formula  symmetry  system  method  remark  result
Pd₂Te₂SeS  -  Br-for-Se substitution in a sheet, sublattice concentration 1/4  r2SCAN  -  DOS near EF (about ±0.4 eV) 0.426 states/eV per atom
LaNiBi  No. 194  Sb-for-Bi substitution, sublattice concentration 1/12  r²SCAN+rVV10  -  DOS near EF (about ±0.4 eV) 0.475 states/eV per atom
TiCu₂Al  No. 99  neutral missing Al atom (site 2 of 3), 48-atom simulation cell  r2SCAN  -  DOS near EF (about ±0.4 eV) 0.441 states/eV per atom
Mn₃NiSn₈  No. 89  -  BEEF-vdW  not the ground state  DOS near EF (about ±0.4 eV) 0.702 states/eV per atom; DOS spin polarization near EF -30.06 %; maximum spin magnetic moment on a single atom 3.346 Bohr magnetons
Ti4ZnN3  P63/mmc  C substituting for N (site 2 of 2), 16.7% C  PBEsol  -  DOS near EF (about ±0.4 eV) 0.504 states/eV per atom
ScMn₃Ni₈  No. 156  Mo-for-Mn substitution (next to 3 Mn, 12 Ni and 1 Sc), sublattice concentration 1/9  r2SCAN  doubtful  DOS near EF (about ±0.4 eV) 0.833 states/eV per atom; DOS spin polarization near EF -38.32 %; total spin magnetic moment of the cell 40.77 Bohr magnetons; maximum spin magnetic moment on a single atom 4.028 Bohr magnetons
Hf₅PtZn₄  No. 123  Hg-for-Zn substitution (next to 8 Hf, 1 Pt and 5 Zn), sublattice concentration 1/16  HISS  -  DOS near EF (about ±0.4 eV) 0.396 states/eV per atom
Ba2Al3  P-1  Zn substituting for Al (site 1 of 2), 1 in 18  HISS  -  DOS near EF (about ±0.4 eV) 0.465 states/eV per atom